Computed values

crystal & space group & functional & remark & result \\
\hline
InGaAl4As6 & P3m1 & DFT-PBEsol & - & hole mass (harmonic mean over directions) 0.226 m_e; shear modulus (Hill average) 35.99 GPa; Young's modulus (Hill average) 91.85 GPa; elastic constant C11 120.7 GPa; elastic constant C12 47.22 GPa \\
AsAt3 & R-3 & rVV10 & - & hole mass (harmonic mean over directions) 0.926 m_e; shear modulus (Hill average) 9.37 GPa; Young's modulus (Hill average) 23.96 GPa; elastic constant C11 34.53 GPa; elastic constant C12 10.61 GPa \\
SrAl2S2Se2 & Cccm & DFT-PBEsol & - & hole mass (harmonic mean over directions) 0.744 m_e; shear modulus (Hill average) 22.75 GPa; Young's modulus (Hill average) 56.70 GPa; highest zone-centre vibration of the computed cell 473.5 cm⁻¹; Poisson's ratio (Hill average) 0.246; longitudinal speed of sound in a polycrystal 4.379 km/s \\
AgZrPO5 & C2/c & r2SCAN+D3(BJ) & doubtful & hole mass (harmonic mean over directions) 6.561 m_e \\
ZnSiSb2 & Pna2_1 & optB88-vdW & - & hole mass (harmonic mean over directions) 0.097 m_e \\
Ba2GeI6 & R-3m & r2SCAN+D3(BJ) & - & hole mass (harmonic mean over directions) 1.302 m_e \\
Ag2AuTlTiSe4 & P-42m & DFT-r2SCAN & - & hole mass (harmonic mean over directions) 0.547 m_e \\
K2AuAs & Cmcm & DFT-PBEsol & doubtful & hole mass (harmonic mean over directions) 1.407 m_e \\